Simulation summary

Task: estimate the PBE+D3(BJ) result for HfSnSSe$_3$ in P3m1 (at 3 GPa).
Answer: lowest optical phonon frequency at Γ (imaginary shown as negative) 33.01 cm^-1

Q: What does PBE give for TiReSi in P$\bar{6}$2m (+3% uniaxial deformation along [0001], cell otherwise fixed)?
A: The lowest optical phonon frequency at Γ (imaginary shown as negative) is 137.7 cm^-1.

Task: estimate the PET-MAD-S 1.6 (machine-learned potential) result for KHfPBr$_2$ in P$\bar{6}$m2.
Answer: lowest optical phonon frequency at Γ (imaginary shown as negative) 58.67 cm^-1

Task: estimate the PBEsol result for Na$_3$SbS$_4$ in I$\bar{4}$3m (under +6.75% shear between [001] and [110]).
Answer: lowest optical phonon frequency at Γ (imaginary shown as negative) 62.04 cm^-1, mean high-frequency relative permittivity 5.086 and long-wavelength refractive index n$_∞$ averaged over polarisation directions 2.255

Q: What does MACE-MPA-0 (machine-learned potential) give for CdSnO$_3$ in R32 ((0001) biaxial strain, ε = -3%)?
A: The lowest optical phonon frequency at Γ (imaginary shown as negative) is 84.21 cm^-1.

Task: estimate the PBE+D3(BJ) result for 1T-NbSe$_2$ in P$\bar{3}$m1 ((0001) biaxial strain, ε = -2%).
Answer: lowest optical phonon frequency at Γ (imaginary shown as negative) 151.3 cm^-1

Q: What does MACE-MPA-0 (machine-learned potential) give for CuAlTe$_2$ in P3m1 (at 6 GPa)?
A: The lowest optical phonon frequency at Γ (imaginary shown as negative) is 31.12 cm^-1.

Q: What does WC give for HgZnS$_2$ in P6$_3$mc (under uniaxial strain of +0.8% in the [11$\bar{2}$0] direction)?
A: The lowest optical phonon frequency at Γ (imaginary shown as negative) is 19.38 cm^-1.

Task: estimate the PBE result for HfTiSi2O8 in Immm.
Answer: lowest optical phonon frequency at Γ (imaginary shown as negative) 74.13 cm^-1

Q: What does MACE-MPA-0+D3(BJ) (machine-learned potential) give for ScTaO$_4$ in Cmmm?
A: The lowest optical phonon frequency at Γ (imaginary shown as negative) is 46.55 cm^-1.

Q: What does r2SCAN give for GaAlNAs in P3m1 (remark: doubtful: differences from other cells or methods may come from unequal k-meshes, smearings or other settings)?
A: The lowest optical phonon frequency at Γ (imaginary shown as negative) is 90.64 cm^-1.

Q: What does PBEsol give for Mg$_3$ZnO$_4$ in Pm$\bar{3}$m (under +1.5% shear between [001] and [110])?
A: The lowest optical phonon frequency at Γ (imaginary shown as negative) is 181.4 cm^-1, the mean high-frequency relative permittivity is 3.714 and the long-wavelength refractive index n$_∞$ averaged over polarisation directions is 1.927.